- Mn2ZrN4 (Fd-3m): r2SCAN largest atomic magnetic moment 2.70 μB, magnetisation μ0M 0.92 T, energy change from FM to the most stable non-FM ordering 3 meV per magnetic atom
- Li4Fe2Ti2O9 (Cmmm): r²SCAN+U largest atomic magnetic moment 3.92 μB, magnetisation μ0M 0.00 T, energy change from FM to the most stable non-FM ordering -208 meV per magnetic atom